According to hybrid DFT (HSE06), Ba2Ta2O7 (Cmcm) has a calculated smallest valence-to-conduction band separation at the same k-point of 4.50 eV, a mass density of 7.61 g/cm3 and an energy relative to the most stable decomposition products of 5 meV/atom. According to hybrid DFT (HSE06), In4Sn3O12 (P-1) has a calculated smallest valence-to-conduction band separation at the same k-point of 2.80 eV and a bandgap calculated with spin–orbit coupling (SOC) of 2.76 eV. Experimentally, In4Sn3O12 (R-3) has an optical gap of 3.5 eV (rough estimate from transmission spectrum, degenerate n-type sputtered film, optical transmission). At the hybrid DFT (HSE06) level, Ge5As4 (Pnma) shows a calculated smallest valence-to-conduction band separation at the same k-point of 1.90 eV and a bandgap calculated with spin–orbit coupling (SOC) of 1.83 eV. At the hybrid DFT (HSE06) level, CuTcO4 (C2/m) shows a calculated smallest valence-to-conduction band separation at the same k-point of 1.63 eV. At the hybrid DFT (HSE06) level, Ba2HfO4 (I4/mmm) shows a calculated smallest valence-to-conduction band separation at the same k-point of 5.06 eV. At the hybrid DFT (HSE06) level, KNaAg4V2O8 (P-1) shows a calculated smallest valence-to-conduction band separation at the same k-point of 3.28 eV. At the hybrid DFT (HSE06) level, SrAu2O2 (I4_1/amd) shows a calculated smallest valence-to-conduction band separation at the same k-point of 2.22 eV and a bandgap calculated with spin–orbit coupling (SOC) of 1.71 eV. According to hybrid DFT (HSE06), SnGe2O6 (P4_2/mnm) has a calculated smallest valence-to-conduction band separation at the same k-point of 3.24 eV and a bandgap calculated with spin–orbit coupling (SOC) of 3.24 eV.